Formula & Space group & Case & Method & Defect formation energy [eV] \\
\hline
intermetallic YIrBi & P31m & neutral yttrium self-interstitial, 27-atom cell, from the pure elements & r²SCAN & 2.15 \\